{"formula": "Ti₅Co₁₁", "sg": "P4mm, No. 99", "case": "+1.6% biaxial strain in (100), no Poisson relaxation", "xc": "PET-OMat-S (machine-learned potential)", "strain energy per atom [meV atom⁻¹]": 6.568, "average in-plane stress (σ_xx + σ_yy)/2 (tensile > 0) [GPa]": 5.311}